Q: What does transition-state theory on r2SCAN+rVV10 give for the reaction H* + H* → H2(g) (recombinative desorption) at the two atoms of one dimer (Si-H and C-H) on H-covered Si(001)-2×1 (2.36 nm² cell) (remark: this method missed its lab check on barriers)?
A: The log10 of the rate coefficient for crossing the barrier, in s⁻¹, at 400 °C is -8.3, the log10 of the rate coefficient for crossing the barrier, in s⁻¹, at 600 °C is -3.3, the log10 of the rate coefficient for crossing the barrier, in s⁻¹, at 800 °C is -0.1 and the log10 of the rate coefficient for crossing the barrier, in s⁻¹, at 1000 °C is 2.0.

Q: What does transition-state theory on r2SCAN+rVV10 give for the reaction Ge2H6(g) → GeH3* + GeH3* (dissociative adsorption; the two halves go to facing atoms of two dimer rows) at whichever two nearby dimer atoms give the lowest path (bare Si and bare Si) on clean Si(001)-2×1, strained by +3.0% in its plane (2.51 nm² cell) (remark: this method missed its lab check on barriers; the path was followed in a higher electronic state)?
A: The log10[k(800 °C)/s⁻¹], starting from the adsorbed state is 9.8 and the log10[k(1000 °C)/s⁻¹], starting from the adsorbed state is 10.2.

Q: What does transition-state theory on ωB97M-V//r2SCAN+rVV10 give for the reaction Si2H6(g) + H* → SiH3* + SiH4(g) (exchange with a surface group; the molecule's Si atom gives one of its own H atoms to the leaving group, and takes the surface's) at a surface Si atom on strained Si$_{0.5}$Ge$_{0.5}$(001)-(2×1):H, lattice-matched in plane to Si (strain −2.0%) (in-plane supercell area 2.36 nm²) (remark: not checked against measurements; one random arrangement of the alloy)?
A: The log10[k(800 °C)/s⁻¹], starting from the adsorbed state is 3.9 and the log10[k(1000 °C)/s⁻¹], starting from the adsorbed state is 5.3.

Task: estimate the transition-state theory on HSE06-D3(BJ)//r2SCAN+rVV10 result for the etch step (*O)SiF3 + HF(g) + HF(g) → *OH + HF(g) + SiF4(g) (HF breaking the last Si-O back bond, with a second HF as the proton's relay; once the site has reacted with 2 HF) on amorphous SiO2 with 4.1 OH per nm² (at a site where one Si atom starts bonded to F at 1.56, F at 1.57, F at 1.57, O at 1.60 Å, 1.45 nm² cell) (remark: r2SCAN+rVV10 missed its lab check on barriers; a higher saddle may lie on the way; one patch of a glass that a learned potential made; one site of one small amorphous model; the products lie above the transition state; the surface is metastable, as it has a lower form).
Answer: log10 of the kinetic constant in s⁻¹ for the adsorbed molecule passing over the barrier at 25 °C -4.2, log10 of the kinetic constant in s⁻¹ for the adsorbed molecule passing over the barrier at 250 °C 2.3 and log10 of the kinetic constant in s⁻¹ for the adsorbed molecule passing over the barrier at 600 °C 5.7